First-principles data

At the HSE level, LuZnPO in R-3m shows a calculated smallest direct gap of 1.822 eV.
At the HSEsol level, NbIrCo<sub>2</sub> in P4/mmm (+1.6% biaxial strain in the (110) plane, other dimensions held) shows a min. optical phonon freq. at Γ (imag. as negative) of 149.3 cm^-1.
At the r2SCAN+D3(BJ) level, KMg4P3 in R-3m shows an electron effective mass of 0.37 mₑ.
According to GGA-PBEsol, HgMg<sub>3</sub>STe<sub>3</sub> in P3m1 (remark: doubtful) has a mean high-frequency relative permittivity of 7.287 and a zero-frequency electronic refractive index (directional average) of 2.700.
According to r²SCAN, Ti<sub>2</sub>NbBi in P4/mmm has a min. optical phonon freq. at Γ (imag. as negative) of 117.4 cm^-1.
At the GGA-PBEsol level, PbSi<sub>3</sub>O<sub>8</sub> in P2/m (remark: without LO-TO splitting) shows a highest optical phonon frequency at Γ of 897 cm^-1.
At the r²SCAN level, MgZnCd<sub>2</sub>Te<sub>4</sub> in Pm shows a heat of formation of -0.68 eV/atom.
According to HSE, CsGaF<sub>4</sub> in P4/mmm has a calculated smallest direct gap of 8.095 eV.